DFT results

When Y2PdAl3 in P63/mmc, #194 is calculated with r2SCAN, the free-carrier plasma frequency is 3.59 eV, the Fermi-surface rms average of v_F is 3.80 ×10⁵ m/s, the product of electrical resistivity ρ and carrier mean free path λ is 15.4 ×10⁻¹⁶ Ω m², the lowest plasma frequency ω_p is 3.34 eV, the maximum plasma frequency is 4.05 eV and the resistivity scaling figure of merit ρλ for the best axis is 12.0 ×10⁻¹⁶ Ω m².
We ran r2SCAN on ScGeTe in P4/nmm, #129 and found that its avg. Im ε_inter for λ from 800 to 2500 nm is 18.
We ran r2SCAN shifted to the HSE06 gap on LaP7 in P21/c, #14 and found that its calculated energy difference ΔE (absorption onset minus band gap) is 0.23 eV, its direct absorption edge (α = 10 μm⁻¹) is 2.25 eV, its optical absorption coefficient for vertical transitions at a wavelength of 589 nm is 4.1 per μm and its ideal solar cell efficiency for a 0.5 μm thick absorber with direct absorption only is 24.9 %.
We ran r2SCAN on BaPd2F6 in I4/mmm, #139 and found that its rigidity modulus is 23.4 GPa, its Young modulus is 63.6 GPa, its transverse contraction ratio is 0.36, its crystallographic density D_x is 5.37 g/cm3, its bulk modulus is 75.7 GPa and its universal anisotropic index is 2.3.
We ran r2SCAN on Cs2TlScF6 in Fm-3m, #225 and found that its mean Bader charge on cesium atoms is 0.92 e, its mean Bader charge on thallium atoms is 0.88 e, its mean Bader charge on scandium atoms is 2.22 e and its mean Bader charge on fluorine atoms is -0.82 e.
When FeCoPt6 in P4/mmm, #123 is calculated with r2SCAN (remark: metallic, and in good metals electrons carry most of the heat), the bulk modulus divided by modulus of rigidity is 2.65, the longitudinal acoustic velocity is 4.50 km s⁻¹, the transverse wave speed c_T is 2.25 km s⁻¹, the Debye-averaged speed of sound is 2.53 km s⁻¹, the θ_D is 308 K and the κ_min is 0.84 W/(m K).
We ran r2SCAN on YNi4Sn12 in Im-3, #204 and found that its Y-site V_zz is 0.00 ×10²¹ V/m², its Ni-site V_zz is 0.76 ×10²¹ V/m², its (V_xx − V_yy)/V_zz at the Ni site is 0.00, its magnitude of the Ni quadrupole coupling constant is 2.98 MHz, its highest Ni NQR frequency is 1.49 MHz and its Sn-site V_zz is -13.4 ×10²¹ V/m².
When Ba2NdAlO5 in P21, #4 is calculated with r2SCAN shifted to the HSE06 gap, the n(589 nm) at 48° from the a axis is 1.90, the index of refraction along b at a wavelength of 589 nm is 1.91 and the n (λ = 589 nm, E at 20° to c) is 1.95.